Simulation summary

Pm-3m KHgF3(100) on Fm-3m KCl(100) by r2SCAN+rVV10 → work of separation W$_{sep}$ 0.829 J m⁻², shortest film–substrate distance 2.60 Å, dipole-induced potential shift at the interface 0.208 eV
ZrRhGe (space group Pnma) by r²SCAN → volume per atom 17 Å³ per atom
α-Al(100)/pyrite-type RuTe$_2$(110), coincidence cell 3 by r2SCAN+rVV10 with HSE06 band edges (remark: this method failed a lab check: a barrier's change between two metals on one substrate) → n-type Schottky barrier height -0.357 eV, p-type Schottky barrier height 1.06 eV
Pa$_3$Al (space group I4/mmm) by r²SCAN → E$_{form}$ -0.1 eV/atom
α-Ti$_3$AlC$_2$(0001) deposited on cubic InSb(111)A by r2SCAN+rVV10 (remark: this method failed a lab check: work of separation) → work of separation W$_{sep}$ 2.91 J m⁻²
P21/c Ba2Bi2O5(100) on I41/amd CaCrO4(100) by r2SCAN+rVV10 → work of separation W$_{sep}$ 0.642 J m⁻², shortest film–substrate distance 2.32 Å, dipole-induced potential shift at the interface -0.634 eV
bilayer with MgAl$_2$S$_4$ on top of MgAl$_2$Se$_4$ by HSE06 with r2SCAN's spin-orbit shift → calculated bandgap of MgAl$_2$Se$_4$ 2.10 eV, calculated bandgap of MgAl$_2$S$_4$ 3.02 eV
interface between B$_2$O$_3$ and 4H-SiC by r2SCAN with hybrid band edges (remark: a learned potential made the glass) → valence band offset (VBO, barrier for holes) 3.61 eV